First-principles data

| Crystal | Case | Functional | Remark | Energy of the segregated solute minus that of the solute on a substitutional site in bulk TiSi2 [eV] |
|---|---|---|---|---|
| Sb on the Si site at the (131) twin boundary in C54 TiSi2 | one solute atom per 0.73 nm², substituted for Si lying 0.4 Å from the boundary plane, a and c taken as the shortest and longest axes | r2SCAN | not checked against measurements | 0.08 |